Simulation summary

Crystal & System & Method & Remark & Result \\
\hline
Ir(111)-(2×2)-O (θ = 1/4, fcc sites) & Cl atom (bonded to Si, and to Ir of the surface) of intact adsorbed SiCl2, coverage 0.98 per nm² & r2SCAN on r2SCAN+rVV10 geometries & a bond of the surface opens & Bader charge of Cl (ground state) -0.58 e; Bader charge of Cl (with the core hole, counting its charge) -0.04 e; adsorbate's gain of Bader electrons with the core hole (which overstates the charge transfer) 0.66 \\
fluorinated monoclinic HfO2(001), with 7.6 bridging F per nm² & Cl atom (bonded to Cl, and to Hf of the surface) of intact adsorbed Cl2, coverage 0.95 per nm² & r2SCAN on r2SCAN+rVV10 geometries & one of several forms of this termination; the surface is metastable, as it has a lower form; less sure, as electrons probably drifted into a level that the hole pulls down & Bader charge of Cl (with the core hole, counting its charge) 0.38 e; adsorbate's gain of Bader electrons with the core hole (which overstates the charge transfer) 0.35 \\
baddeleyite (ZrO2) & defect pair of a Cl substitutional on O and a Sc substitutional on Zr, charge +2, on the O site with 3 Zr at 2.05 to 2.16 Å, atom: Cl with 2 O at 1.73 to 2.25 Å, 1 Sc at 2.45 Å and 4 Zr at 2.69 to 3.25 Å, part of the defect & r2SCAN meta-GGA & - & Bader charge of Cl (ground state) 0.04 e \\
hydroxylated α-Al2O3(0001), with 15.3 bridging OH per nm² & Cl atom (in Cl2Hf; bonded to Hf; one of 2 alike) of the adsorbed product of the step O-H* + O-HfCl3* → (O)2HfCl2* + HCl (earlier: HfCl4 binds at O-H and loses Cl as HCl), coverage 0.73 per nm² & r2SCAN on r2SCAN+rVV10 geometries & the product may have lower forms & Bader charge of Cl (ground state) -0.72 e; Bader charge of Cl (with the core hole, counting its charge) 0.06 e; adsorbate's gain of Bader electrons with the core hole (which overstates the charge transfer) 0.23; range of the initial-state Cl 2p3/2 shifts over the like atoms (highest less lowest) 0.24 eV \\